DFT results

1. α-Al2O3 (R-3c), Zn on Al's site next to a vacancy of Al, in the lowest form on its migration path: DFT-r2SCAN (remark: the pair may not be bound; a rival form or path lies close; an unsure charge correction; not checked against measurements) relaxation volume ΔV_rel of the -4 charge state, Fermi energy at the valence band edge 13.1 Å³, relaxation volume (charge state -4, electron reservoir at the CBM) -18.7 Å³
2. silicon, substitutional As impurity paired with a substitutional Zn impurity (As_{Si}–Zn_{Si}), lowest-energy structure taken separately for each charge: DFT-r2SCAN defect relaxation volume for q = 0 3.7 Å³, (dE_f/dε_∥)_min over orientations, (001) biaxial strain, tension positive, q = 0 -60 meV/%, max. slope of formation energy vs. (001) biaxial tensile strain across orientational variants of the defect, charge 0 -13 meV/%, rate of change of the formation energy with uniaxial-stress tensile strain along [110], q = 0, lowest value over orientations -43 meV/%, strain sensitivity of the defect formation energy under [110] uniaxial tensile stress, signed maximum over orientations (q = 0) 20 meV/%
3. monoclinic IGZO (P2/m), Ca at an interstitial site (Ca_{i}), ordered-cation model, at the energy minimum of the migration pathway: DFT-HSE06 (remark: a rival form or path lies close; not checked against measurements) relaxation volume ΔV_rel of the +2 charge state, Fermi energy at the valence band edge 29.6 Å³, relaxation volume (charge state +2, electron reservoir at the CBM) 36.9 Å³
4. 4H-silicon carbide, O-on-C substitution paired with O at an interstitial site (O_{C}–O_{i}), lowest-energy structure taken separately for each charge: DD-r2SCAN (remark: not checked against measurements) relaxation volume ΔV_rel of the +2 charge state, Fermi energy at the valence band edge 8.5 Å³, relaxation volume (charge state +2, electron reservoir at the CBM) 9.4 Å³, change in formation energy per unit tensile biaxial strain in the (001) plane for charge state +2 with the Fermi level at the valence band maximum -496 meV/%, strain derivative of the defect formation energy for uniaxial stress along [100] (tensile strain positive), charge state +2, EF at the VBM, minimum over defect orientations -299 meV/%, upper limit over orientations of the formation energy vs. tensile strain slope, uniaxial stress along [100], charge +2, Fermi energy at the valence band edge 4 meV/%